| Formula | Symmetry | System | Method | Computed E_g [eV] |
|---|---|---|---|---|
| CdSnPAs | No. 24 | (100) biaxial strain, ε = +2% | HSE06 | 0.56 |
| Ta₃V₂ | No. 69 | - | HSE06 | 0.00 |